Computed values

Task: estimate the transition-state theory on CCSD(T)//ωB97M-V result for the gas-phase reaction ZnI2 + H2O → ZnI(OH) + HI (remark: not checked against measurements; the saddle lies below the separated products; the barrier from the reactants' complex may be much higher).
Answer: log10(k′/s⁻¹), with k′ the pseudo-first-order rate constant at 100 Pa co-reactant and 200 °C -5.4, log10(k′/s⁻¹), with k′ the pseudo-first-order rate constant at 100 Pa co-reactant and 300 °C -3.7 and log10(k′/s⁻¹), with k′ the pseudo-first-order rate constant at 100 Pa co-reactant and 400 °C -2.5

Task: estimate the transition-state theory on ωB97M-V//PBE0-D3(BJ) result for the gas-phase reaction Fe(iPr-amd)3 + H2O → Fe(OH)(iPr-amd)2 + HiPr-amd (iPr-amd: N,N'-diisopropylacetamidinato) (remark: not checked against measurements; a ground state's spin is unsure; the barrier from the reactants' complex may be much higher).
Answer: log10(k′/s⁻¹), with k′ the pseudo-first-order rate constant at 100 Pa co-reactant and 200 °C -3.8, log10(k′/s⁻¹), with k′ the pseudo-first-order rate constant at 100 Pa co-reactant and 300 °C -2.9 and log10(k′/s⁻¹), with k′ the pseudo-first-order rate constant at 100 Pa co-reactant and 400 °C -2.3

Task: estimate the transition-state theory on PBE0-D3(BJ) result for the gas-phase reaction SiMe(NMe2)3 + H2O → SiMe(NMe2)2(OH) + HNMe2 (remark: not checked against measurements; the barrier from the reactants' complex may be much higher).
Answer: log10(k′/s⁻¹), with k′ the pseudo-first-order rate constant at 100 Pa co-reactant and 200 °C -8.4, log10(k′/s⁻¹), with k′ the pseudo-first-order rate constant at 100 Pa co-reactant and 300 °C -6.6 and log10(k′/s⁻¹), with k′ the pseudo-first-order rate constant at 100 Pa co-reactant and 400 °C -5.3

Task: estimate the transition-state theory on ωB97M-V//PBE0-D3(BJ) result for the gas-phase reaction SiH3Cl + HF → SiH2FCl + H2 (remark: not checked against measurements; the barrier from the reactants' complex may be much higher).
Answer: log10(k′/s⁻¹), with k′ the pseudo-first-order rate constant at 100 Pa co-reactant and 200 °C -9.3, log10(k′/s⁻¹), with k′ the pseudo-first-order rate constant at 100 Pa co-reactant and 300 °C -7.1 and log10(k′/s⁻¹), with k′ the pseudo-first-order rate constant at 100 Pa co-reactant and 400 °C -5.5

Q: What does transition-state theory on ωB97M(2)//PBE0-D3(BJ) give for the gas-phase reaction SiMe3(NEt2) + HF → SiMe3F + HNEt2 (remark: not checked against measurements; the barrier from the reactants' complex may be much higher)?
A: The log10(k′/s⁻¹), with k′ the pseudo-first-order rate constant at 100 Pa co-reactant and 200 °C is 0.2, the log10(k′/s⁻¹), with k′ the pseudo-first-order rate constant at 100 Pa co-reactant and 300 °C is 0.5 and the log10(k′/s⁻¹), with k′ the pseudo-first-order rate constant at 100 Pa co-reactant and 400 °C is 0.7.

Task: estimate the transition-state theory on PBE0-D3(BJ) result for the gas-phase reaction Ti(OMe)4 + SiH4 → TiH(OMe)3 + SiH3(OMe) (remark: not checked against measurements; the saddle lies below the separated products; a lower saddle may have been missed).
Answer: log10(k′/s⁻¹), with k′ the pseudo-first-order rate constant at 100 Pa co-reactant and 200 °C -3.5, log10(k′/s⁻¹), with k′ the pseudo-first-order rate constant at 100 Pa co-reactant and 300 °C -2.5 and log10(k′/s⁻¹), with k′ the pseudo-first-order rate constant at 100 Pa co-reactant and 400 °C -1.8

Q: What does transition-state theory on CCSD(T)//PBE0-D3(BJ) give for the gas-phase reaction SiPh(OMe)3 + NH3 → Si(NH2)(OMe)3 + C6H6 (remark: not checked against measurements; the barrier from the reactants' complex may be much higher)?
A: The log10(k′/s⁻¹), with k′ the pseudo-first-order rate constant at 100 Pa co-reactant and 200 °C is -19.7, the log10(k′/s⁻¹), with k′ the pseudo-first-order rate constant at 100 Pa co-reactant and 300 °C is -15.9 and the log10(k′/s⁻¹), with k′ the pseudo-first-order rate constant at 100 Pa co-reactant and 400 °C is -13.2.

Q: What does transition-state theory on ωB97M-V//PBE0-D3(BJ) give for the gas-phase reaction SiMe3(NEt2) + NH3 → SiMe2(NH2)(NEt2) + CH4 (remark: not checked against measurements; the barrier from the reactants' complex may be much higher)?
A: The log10(k′/s⁻¹), with k′ the pseudo-first-order rate constant at 100 Pa co-reactant and 200 °C is -22.0, the log10(k′/s⁻¹), with k′ the pseudo-first-order rate constant at 100 Pa co-reactant and 300 °C is -17.8 and the log10(k′/s⁻¹), with k′ the pseudo-first-order rate constant at 100 Pa co-reactant and 400 °C is -14.8.

Q: What does transition-state theory on PBE0-D3(BJ) give for the gas-phase reaction GaMe2(OiPr) + NH3 → GaMe(NH2)(OiPr) + CH4 (remark: not checked against measurements; the barrier from the reactants' complex may be much higher)?
A: The log10(k′/s⁻¹), with k′ the pseudo-first-order rate constant at 100 Pa co-reactant and 200 °C is -6.8, the log10(k′/s⁻¹), with k′ the pseudo-first-order rate constant at 100 Pa co-reactant and 300 °C is -5.2 and the log10(k′/s⁻¹), with k′ the pseudo-first-order rate constant at 100 Pa co-reactant and 400 °C is -4.1.

Q: What does transition-state theory on PBE0-D3(BJ) give for the gas-phase reaction AlEt3 + H2S → AlEt2(SH) + C2H6 (remark: not checked against measurements; the barrier from the reactants' complex may be much higher)?
A: The log10(k′/s⁻¹), with k′ the pseudo-first-order rate constant at 100 Pa co-reactant and 200 °C is 2.7, the log10(k′/s⁻¹), with k′ the pseudo-first-order rate constant at 100 Pa co-reactant and 300 °C is 2.6 and the log10(k′/s⁻¹), with k′ the pseudo-first-order rate constant at 100 Pa co-reactant and 400 °C is 2.6.

Q: What does transition-state theory on ωB97M(2)//PBE0-D3(BJ) give for the gas-phase reaction SiMe2Cl2 + NH3 → SiMe2Cl(NH2) + HCl (remark: not checked against measurements; the barrier from the reactants' complex may be much higher)?
A: The log10(k′/s⁻¹), with k′ the pseudo-first-order rate constant at 100 Pa co-reactant and 200 °C is -2.8, the log10(k′/s⁻¹), with k′ the pseudo-first-order rate constant at 100 Pa co-reactant and 300 °C is -2.0 and the log10(k′/s⁻¹), with k′ the pseudo-first-order rate constant at 100 Pa co-reactant and 400 °C is -1.4.

Task: estimate the transition-state theory on ωB97M(2)//PBE0-D3(BJ) result for the gas-phase reaction ZnI2 + H2S → ZnI(SH) + HI (remark: not checked against measurements; the barrier from the reactants' complex may be much higher).
Answer: log10(k′/s⁻¹), with k′ the pseudo-first-order rate constant at 100 Pa co-reactant and 200 °C -3.2, log10(k′/s⁻¹), with k′ the pseudo-first-order rate constant at 100 Pa co-reactant and 300 °C -1.9 and log10(k′/s⁻¹), with k′ the pseudo-first-order rate constant at 100 Pa co-reactant and 400 °C -1.0

Q: What does transition-state theory on ωB97M(2)//PBE0-D3(BJ) give for the gas-phase reaction SiMe2Cl2 + H2O → SiMe2Cl(OH) + HCl (remark: not checked against measurements; the barrier from the reactants' complex may be much higher)?
A: The log10(k′/s⁻¹), with k′ the pseudo-first-order rate constant at 100 Pa co-reactant and 200 °C is -5.4, the log10(k′/s⁻¹), with k′ the pseudo-first-order rate constant at 100 Pa co-reactant and 300 °C is -4.1 and the log10(k′/s⁻¹), with k′ the pseudo-first-order rate constant at 100 Pa co-reactant and 400 °C is -3.1.

Task: estimate the transition-state theory on ωB97M-V//PBE0-D3(BJ) result for the gas-phase reaction Y(MeCp)3 + NH3 → Y(MeCp)2(NH2) + MeCpH (remark: not checked against measurements; the saddle lies below the separated products; the barrier from the reactants' complex may be much higher).
Answer: log10(k′/s⁻¹), with k′ the pseudo-first-order rate constant at 100 Pa co-reactant and 200 °C -4.2, log10(k′/s⁻¹), with k′ the pseudo-first-order rate constant at 100 Pa co-reactant and 300 °C -2.9 and log10(k′/s⁻¹), with k′ the pseudo-first-order rate constant at 100 Pa co-reactant and 400 °C -2.0

Task: estimate the transition-state theory on CCSD(T)//PBE0-D3(BJ) result for the gas-phase reaction Y(OEt)3 + NH3 → Y(NH2)(OEt)2 + EtOH (remark: not checked against measurements; the saddle lies below the separated products; the reactants first form a complex; the barrier from the reactants' complex may be much higher).
Answer: log10(k′/s⁻¹), with k′ the pseudo-first-order rate constant at 100 Pa co-reactant and 200 °C -1.0, log10(k′/s⁻¹), with k′ the pseudo-first-order rate constant at 100 Pa co-reactant and 300 °C 0.6 and log10(k′/s⁻¹), with k′ the pseudo-first-order rate constant at 100 Pa co-reactant and 400 °C 1.8

Q: What does transition-state theory on PBE0-D3(BJ) give for the gas-phase reaction SiH2(NHtBu)2 + NH3 → SiH(NH2)(NHtBu)2 + H2 (remark: not checked against measurements; the barrier from the reactants' complex may be much higher)?
A: The log10(k′/s⁻¹), with k′ the pseudo-first-order rate constant at 100 Pa co-reactant and 200 °C is -12.0, the log10(k′/s⁻¹), with k′ the pseudo-first-order rate constant at 100 Pa co-reactant and 300 °C is -9.6 and the log10(k′/s⁻¹), with k′ the pseudo-first-order rate constant at 100 Pa co-reactant and 400 °C is -7.9.